Computed values

thermal Mo(PF3)6/SiH2I2 ALD of MoSi2 on tetragonal MoSi2(110) with Mo/Si termination, doses: 10 Pa for 2 s then 100 Pa for 10 s, with 5 s purges by a mean-field microkinetic model on rev-vdW-DF2 (worse than guessing on published processes) (remark: this model missed its lab check; no growth of MoSi2; that may be false, as this functional puts deposition too far uphill) => net areal density of Mo atoms added per cycle at 100 °C 0.00 atoms/nm², net areal density of Si atoms added per cycle at 100 °C 0.00 atoms/nm², net areal density of Mo atoms added per cycle at 200 °C 0.00 atoms/nm², net areal density of Si atoms added per cycle at 200 °C 0.00 atoms/nm², net areal density of Mo atoms added per cycle at 300 °C 0.00 atoms/nm², net areal density of Si atoms added per cycle at 300 °C 0.00 atoms/nm²